Computed values

vanadium titanium zirconium nitride VTi$_2$ZrN$_4$ (space group P2/m) by PBEsol -> crystal density 6.234 g/cm^3, mean nearest-neighbour (NN) spacing 2.110 angstrom, lattice parameter along the a axis 5.210 angstrom, b-axis length 3.029 angstrom, unit-cell edge length c 5.264 angstrom, conventional unit-cell parameter β 109.6 degrees
hcp copper by PBE -> crystal density 8.722 g/cm^3, mean nearest-neighbour (NN) spacing 2.576 angstrom, lattice parameter along the a axis 2.577 angstrom, unit-cell edge length c 4.206 angstrom, mean Cu-site bond distance (CN = 12) 2.577 angstrom [experiment: Cu (fc cubic, Fm-3m): density = 8.96 g/cm³ (293 K)]
PbSiSb2 (space group R3m) by PBEsol -> crystal density 6.220 g/cm^3, mean nearest-neighbour (NN) spacing 2.749 angstrom, lattice parameter along the a axis 4.741 angstrom, unit-cell edge length c 19.70 angstrom, mean Sb-site bond distance (CN = 4) 2.858 angstrom
Ti-Co-Ni-Al compound TiCoNi$_2$Al$_4$ (space group Pm) by PBEsol -> crystal density 4.965 g/cm^3, mean nearest-neighbour (NN) spacing 2.408 angstrom, lattice parameter along the a axis 6.059 angstrom, b-axis length 2.778 angstrom, unit-cell edge length c 6.606 angstrom, conventional unit-cell parameter β 92.63 degrees
indium scandium oxide InSc$_3$O$_6$ (space group Pm) by r2SCAN -> crystal density 4.548 g/cm^3, mean nearest-neighbour (NN) spacing 2.063 angstrom, lattice parameter along the a axis 5.967 angstrom, b-axis length 3.448 angstrom, unit-cell edge length c 6.451 angstrom, conventional unit-cell parameter β 108.0 degrees
Ta-Rh-Cu compound TaRhCu$_2$ (space group P4/mmm) by PBEsol -> crystal density 12.58 g/cm^3, mean nearest-neighbour (NN) spacing 2.618 angstrom, lattice parameter along the a axis 3.702 angstrom, unit-cell edge length c 3.958 angstrom, mean Cu-site bond distance (CN = 12) 2.679 angstrom
Ge$_2$Mg$_3$O$_7$ (space group Cmc2$_1$) by PBEsol -> crystal density 4.778 g/cm^3, mean nearest-neighbour (NN) spacing 1.919 angstrom, lattice parameter along the a axis 17.51 angstrom, b-axis length 5.031 angstrom, unit-cell edge length c 5.210 angstrom, mean Ge-site bond distance (CN = 6) 1.913 angstrom
barium calcium zinc sulfide BaCa$_7$Zn$_4$S$_{12}$ (space group Pm) by PBE -> crystal density 3.302 g/cm^3, mean nearest-neighbour (NN) spacing 2.526 angstrom, lattice parameter along the a axis 8.302 angstrom, b-axis length 3.946 angstrom, unit-cell edge length c 16.34 angstrom, conventional unit-cell parameter β 90.36 degrees
niobium germanide Nb$_2$Ge (space group P$\bar{3}$m1) by PBEsol -> crystal density 8.045 g/cm^3, mean nearest-neighbour (NN) spacing 2.613 angstrom, lattice parameter along the a axis 3.327 angstrom, unit-cell edge length c 5.566 angstrom, mean Ge-site bond distance (CN = 6) 2.613 angstrom
Ag2Se (space group Fm-3m), +1.2% biaxial strain in the (001) plane by PBE -> crystal density 7.314 g/cm^3, mean nearest-neighbour (NN) spacing 2.791 angstrom, minimum first-shell distance around Ag 2.791 angstrom, longest Ag–neighbour distance in the first coordination sphere 2.791 angstrom, out-of-plane strain normal to (001) -2.213 % [experiment: unstrained Ag2Se (P212121): density = 8.216 g/cm³ (288 K)]
Ru-Co compound RuCo$_3$ (space group P$\bar{6}$m2) by PBE -> crystal density 9.821 g/cm^3, mean nearest-neighbour (NN) spacing 2.499 angstrom, lattice parameter along the a axis 2.583 angstrom, unit-cell edge length c 8.134 angstrom, mean Ru-site bond distance (CN = 12) 2.576 angstrom
Sr2MnCoO6 (space group Fm-3m), -1.6% uniaxial strain along [110] by PBE -> crystal density 5.661 g/cm^3, mean nearest-neighbour (NN) spacing 2.066 angstrom, minimum first-shell distance around O 1.909 angstrom, longest O–neighbour distance in the first coordination sphere 1.947 angstrom, avg. transverse strain ε$_T$ 0.415 %